Calculated properties

cubic Sc2O3 [Ia-3], F on O's site next to a vacancy of Sc, charge -2, on the Sc site with 6 O at 2.12 Å, atom: Sc with 5 O at 1.97 to 2.18 Å and 1 F at 2.24 Å, 2.2 Å from the defect / PBEsol ΔSCF on r2SCAN geometries (remark: such values missed their lab check, which had only other elements) / scandium 2p core-electron binding energy minus its value at the same site in the defect-free lattice: -0.44 eV / ΔE$_B$(Sc 2p) relative to the perfect-crystal Sc site average: -0.46 eV
4H-SiC, (C$_\text{Si}$ + Sc$_\text{Si}$) complex, 4H polytype, charge -1, on the Si site with 4 C at 1.88 to 1.89 Å, atom: Sc with 4 C at 2.10 to 2.15 Å, part of the defect / HSE06 ΔSCF on r2SCAN geometries (remark: such values missed their lab check, which had only other elements) / ΔE$_B$(Sc 2p) relative to Sc_Si (q = -1): -0.05 eV
AlN, (Ge$_\text{Al}$ + Sc$_\text{Al}$) complex, charge +1, atom: Sc with 4 N at 2.03 to 2.08 Å, part of the defect / PBEsol ΔSCF on r2SCAN geometries (remark: such values missed their lab check, which had only other elements) / ΔE$_B$(Sc 2p) relative to Sc_Al (q = 0): 0.56 eV
wurtzite GaN [P63mc], B on Ga's site next to Sc on Ga's site, charge 0, atom: Sc with 4 N at 2.05 to 2.10 Å, part of the defect / HSE06 ΔSCF on r2SCAN geometries (remark: such values missed their lab check, which had only other elements) / ΔE$_B$(Sc 2p) relative to Sc_Ga (q = 0): 0.12 eV
monoclinic HfO$_2$ [P2$_1$/c], (Sc$_\text{Hf}$ + Sn$_\text{Hf}$) complex, charge -1, atom: Sc with 7 O at 2.06 to 2.33 Å, part of the defect / r2SCAN ΔSCF (remark: such values missed their lab check, which had only other elements) / ΔE$_B$(Sc 2p) relative to Sc_Hf (q = -1): 0.03 eV / Sc 2p BE shift due to initial-state effects, relative to the Sc-on-Hf defect at q = -1: 0.04 eV / Sc 2p XPS shift due to final-state effects (referenced to scandium substituting for hafnium in the -1 charge state): -0.01 eV